DFT results

DD-RSH-CAM predicts that As incorporated on the Si sublattice (AsSi) in zircon-type hafnium orthosilicate (remark: this charge state isn't settled) has a shortest As–O bond length, q = +1 of 1.65 angstrom, an As displacement from the ideal lattice site, charge state +1 of 0.00 angstrom, a shortest As–O bond length, q = -1 of 1.79 angstrom, an As displacement from the ideal lattice site, charge state -1 of 0.39 angstrom, a shortest As–O bond length, q = -3 of 1.87 angstrom and an As displacement from the ideal lattice site, charge state -3 of 0.88 angstrom.
DD-RSH-CAM gives an interstitial As atom (As_i) in ferroelectric lithium tantalate in R3c, No. 161 (remark: the guest may have taken a host atom's site) a shortest As–O bond length, q = +3 of 1.84 angstrom.